Simulation summary

crystal	space group	case	method	result
orthorhombic HfTiSi2	No. 26	-	DFT (PBEsol)	density of electronic states g(E) within roughly 0.2 eV on either side of the Fermi level 0.274 states/eV per atom
hexagonal LiHg3	No. 194	+2.4% equibiaxial strain in (0001)	WC	density of electronic states g(E) within roughly 0.2 eV on either side of the Fermi level 0.279 states/eV per atom
hexagonal BaAlGe	No. 187	ε_biax = +2.25% in the (0001) plane, all other strains zero	PBE+D3(BJ)	density of electronic states g(E) within roughly 0.2 eV on either side of the Fermi level 0.547 states/eV per atom; ⟨v_F⟩ 4.648 10⁵ m/s; strain energy E_s 11.00 meV per atom; mean in-plane normal stress in the tension-positive convention 2.664 GPa
orthorhombic Ta2WSi6	No. 21	-	PW91	density of electronic states g(E) within roughly 0.2 eV on either side of the Fermi level 0.273 states/eV per atom
tetragonal TiVO4	No. 119	-	LAK	density of electronic states g(E) within roughly 0.2 eV on either side of the Fermi level 0.523 states/eV per atom; electron spin polarization in an energy window around E_F 99.99 %; maximum local spin moment 1.042 μB
monoclinic PdNiTe4	No. 10	applied [010]–[100] shear of +0.75%	PBE+D3(BJ)	density of electronic states g(E) within roughly 0.2 eV on either side of the Fermi level 0.486 states/eV per atom; strain energy E_s 0.151 meV per atom; shear stress τ 0.276 GPa
Ti2VCu3	P3m1	at 6 GPa	LAK	density of electronic states g(E) within roughly 0.2 eV on either side of the Fermi level 0.736 states/eV per atom
orthorhombic TiSi	No. 65	applied [010]–[001] shear of +2.25%	DFT (PBEsol)	density of electronic states g(E) within roughly 0.2 eV on either side of the Fermi level 0.554 states/eV per atom; ⟨v_F⟩ 4.412 10⁵ m/s; strain energy E_s 0.065 meV per atom; shear stress τ 0.181 GPa